Computed values

Calculations on AgRh2F11 (#140) with r²SCAN yield an Ag atomic magnetic moment μ(Ag) of 0.17 μ_B and a Rh atomic magnetic moment μ(Rh) of 0.92 μ_B.

Calculations on Ti4NiRh (P4/mmm) with r²SCAN yield a reflection dip wavelength λ_dip of 420 nm and a reflectivity at the dip of 48 %.